Calculated properties

| crystal | symmetry | system | theory | remark | result |
|---|---|---|---|---|---|
| amorphous GeS2 | - | one CO2 molecule, at one cell's lowest site, centred 2.67 Å from the nearest atom of the undisturbed glass, closest contact O to Ge 2.52 Å | rev-vdW-DF2 on r²SCAN+rVV10 geometries | not checked against measurements; a learned potential made the glass | solution energy (from the free gas, negative if bound) -0.32 eV |
| TaN | P6̄2m, No. 189 | point defect Mn_N | optB86b-vdW on r²SCAN geometries | not checked against measurements; may not be converged with the cell's size | solution energy (against bulk Mn and N2) 6.78 eV |